First-principles data

| Formula | Symmetry | System | Method | Density of states within about 0.2 eV of the Fermi level [states/eV per atom] | Energy relative to the unstrained cell [meV/atom] | Shear stress [GPa] |
|---|---|---|---|---|---|---|
| SrMg2InSn | I4mm, No. 107 | +5.4% shear strain between [110] and [001] | r²SCAN | 0.240 | 8.741 | 1.845 |